compound & space group & functional & result \\
\hline
Sm3CoAlS7 & P63 & DFT-r2SCAN & number of electrons in occupied 5d states per Sm atom 1.8; number of electrons in occupied 3d states per Co atom 7.4; cobalt 3d band centre (filled states only, valence band top at zero) -2.45 eV; number of electrons in occupied 3p states per Al atom 1.6; number of electrons in occupied 3p states per S atom 4.8; sulfur 3p band centre (filled states only, valence band top at zero) -2.53 eV \\
Na$_2$Cu(SO$_4$)$_2$·6H$_2$O & P2$_1$/c, No. 14 & r²SCAN+U & number of electrons in occupied 2p states per O atom 5.0; oxygen 2p band centre (filled states only, valence band top at zero) -3.22 eV \\
ordered La$_3$In$_{0.75}$Al$_{0.25}$ & P4/mmm, No. 123 & DFT-r2SCAN & number of electrons in occupied 5d states per La atom 2.3; occupied La 5d band center relative to the Fermi level -1.05 eV; number of electrons in occupied 4f states per La atom 0.1; occupied La 4f band center relative to the Fermi level -0.75 eV; number of electrons in occupied 5s states per In atom 1.2; occupied In 5s band center relative to the Fermi level -5.17 eV \\
C3H6N6O & P21/c & r²SCAN+rVV10 & number of electrons in occupied 2p states per N atom 2.9; nitrogen 2p band centre (filled states only, valence band top at zero) -4.37 eV \\